First-principles data

r²SCAN+rVV10 run on (2×1) Si(100) with H on every dimer atom, one each, etch step (*Si)2(*SiH)SiH + H2O(g) → (*Si)(*SiH)SiH(OH) + *SiH (H2O breaking the Si-Si back bond), lateral cell area of 1.18 nm² (remark: not checked against measurements) finished: E_ads before reaction (negative = bound) = -0.25 eV, ΔE from the separated reactants to the product = -0.06 eV
RPBE//r²SCAN+rVV10 run on α-cristobalite SiO2(101) with an F coverage of 4.9 nm⁻², ligand transfer F* + GeCl4 → Cl* + GeFCl3, which hands Cl to a top Si atom (originally bonded to 3 O and 1 F), lateral cell area of 1.63 nm² (remark: not checked against measurements) finished: E_ads before reaction (negative = bound) = 0.26 eV, reaction energy ΔE = E(separated products) − E(separated reactants) = 0.62 eV, ΔE_rxn (separated reactants → adsorbed products, before desorption) = 0.80 eV, ΔE_des of the gaseous product = -0.18 eV